Computed values

| Compound | Symmetry | Theory | Average Bader charge of Sr [e] | Average Bader charge of Mg [e] | Average Bader charge of Zr [e] | Average Bader charge of Pt [e] |
|---|---|---|---|---|---|---|
| SrMgZrPt₂ | I4̄m2 | DFT-r2SCAN | 1.39 | 1.51 | 1.47 | -2.18 |